Calculated properties

Ca3Al2Si3O12 [Ia-3d] by optB86b-vdW -> compression modulus 162 GPa [expt.: bulk modulus = 166.9 GPa (grossular, 298 K, isothermal, Reuss, from equation of state)]
Ca4Al6WO16 [I-43m] by r2SCAN+D4 -> compression modulus 90 GPa [expt.: Ca4Al6WO16 (sodalite type): bulk modulus = 59 GPa]